monoclinic hafnium oxide (No. 14), La dopant on a Hf site (La_{Hf}), μ_tot(q = +1) = 2 μB, μ_tot(q = 0) = 1 μB by DD-r2SCAN (remark: the same atoms are lower as another defect; the host also self-traps holes; from an extrapolated curve; such barriers missed their lab check, and real ones can be far lower) -> classical thermal barrier for hole capture from the 1D configuration-coordinate model, starting charge state 0 0.02 eV, Marcus barrier for valence-band hole capture by the 0 charge state 0.05 eV